{"compound": "SnSi5", "space_group": "Imm2", "system": "on the lattice of GeSi5", "method": "PBEsol", "mean nearest-neighbour (NN) spacing [Å]": 2.325, "average of the 4 shortest interatomic distances from the Sn site [Å]": 2.509}
{"compound": "Ba₂TiSnO₆", "space_group": "Amm2, No. 38", "system": "constrained to the Pb₂TiSnO₆ lattice", "method": "PBE", "mean nearest-neighbour (NN) spacing [Å]": 2.128, "average of the 8 shortest interatomic distances from the Ba site [Å]": 2.845}
{"compound": "CsICl₂", "space_group": "R3̄m, No. 166", "system": "under +3% shear between [0001] and [11̄00]", "method": "PBEsol", "mean nearest-neighbour (NN) spacing [Å]": 2.807, "shortest bond length from Cl to its first coordination sphere [Å]": 2.540, "longest Cl bond length in the first coordination shell [Å]": 2.540}
{"compound": "Ba2SrTi3O9", "space_group": "P-3m1", "system": "-3% uniaxial strain along [11-20], other dimensions held", "method": "PBE", "mean nearest-neighbour (NN) spacing [Å]": 2.132, "shortest bond length from O to its first coordination sphere [Å]": 1.966, "longest O bond length in the first coordination shell [Å]": 2.010}